First-principles data

harmonic transition-state theory on RPBE//rev-vdW-DF2 run on SiCl3N(CH3)2* → SiCl2N(CH3)2* + Cl* on Co/Si-terminated CoSi(100) (remark: an adsorbed state has a lower form, perhaps behind a barrier; DFT didn't follow the whole path; the reactant is unbound in this method, so this means little) finished: log₁₀ of the forward rate constant k_f (s⁻¹) at 200 °C = 5.8, log₁₀ of the forward rate constant k_f (s⁻¹) at 300 °C = 6.7, log₁₀ of the forward rate constant k_f (s⁻¹) at 400 °C = 7.4
HSE06-D3(BJ)//r2SCAN+rVV10 run on amorphous SiO2 surface bearing 4.1 OH groups per nm², reaction O-[C5H13O2Si]* + Mo(NtBu)2(NMe2)2 → O-Mo(NtBu)2(NMe2)* + [C5H13O2Si]NMe2 (Mo(NtBu)2(NMe2)2 = bis(tert-butylimido)bis(dimethylamido)molybdenum) at a full inhibitor layer of trimethoxy(propyl)silane (bound by Si(nPr)(OMe)3 + H* → SiC5H13O2* + CH4O; 2.8 per nm²), less one molecule per cell,, 1.45 nm² of surface per supercell (remark: not checked against measurements; one patch of a glass that a learned potential made; the separated products may be too high; the slab has a lower form) finished: overall reaction energy, separated reactants to separated products = 0.66 eV
a mean-field microkinetic model on r2SCAN+rVV10//rev-vdW-DF2 (worse than guessing on published processes) run on NiCl2(TMEDA)/SiH4 thermal ALD process for NiSi on NiSi(111) with mixed Ni/Si termination, doses: 10 Pa for 2 s then 100 Pa for 10 s, with 5 s purges, tmeda: tetramethylethylenediamine (remark: this model missed its lab check; growth from the precursor alone may be false; the model has no sink for the precursor's carbon, so any that stays limits growth; some by-products' volatility is assumed; the precursor may be bound too weakly, as this method favours another spin; no growth of NiSi; that may be false, as this functional puts deposition too far uphill) finished: net Ni growth per cycle at 100 °C = 0.00 atoms/nm², net Si growth per cycle at 100 °C = 0.00 atoms/nm²
ωB97X-D3(BJ) run on gaseous HfF2(NMe2)2⁻, doublet, anion of: bis(dimethylamido)difluorohafnium (remark: the ion is at best metastable) finished: zero-point vibrational energy (ZPVE) = 4.523 eV